Simulation summary

Compound & System & Method & Remark & Result \\
\hline
CHOH adsorbed on Ru(10-15) precovered with 5.9 C2H5 per nm² & 1.35 nm² cell & rev-vdW-DF2 & the layer rearranges into a higher form than its reference, and a lower one may exist; the layer has a lower arrangement that the search missed; the search may have missed a lower arrangement of the layer & d$_{min}$(C–Ru), adsorbate C to surface Ru 2.05 Å; C–H bond length in the adsorbate 1.10 Å; C–O bond length in the adsorbate 1.39 Å; O–H bond length in the adsorbate 1.00 Å \\
adsorbed CH$_{2}$CCHC(CH)O on Al/Ru-terminated RuAl(110) & - & rev-vdW-DF2 & - & d$_{min}$(C–Ru), adsorbate C to surface Ru 2.05 Å; d$_{min}$(C–Al), adsorbate C to surface Al 2.01 Å; d$_{min}$(O–Al), adsorbate O to surface Al 1.83 Å; longest C-C bond length in the adsorbate 1.46 Å; C–O bond length in the adsorbate 1.35 Å \\